Computed values

Bi2NiO6 (space group Pnnm), neutral native nickel interstitial, relative to the pure elements, supercell of 36 atoms; DFT-LDA (remark: doubtful: it includes the strain energy of another functional's geometry); defect formation energy: 0.8 eV
In3Ti4Hf2 (space group C2/m), neutral indium-on-titanium antisite (next to 2 Hf, 4 In and 6 Ti), relative to the pure elements, supercell of 27 atoms; MACE-MPA-0 (machine-learned potential); defect formation energy: 0.1 eV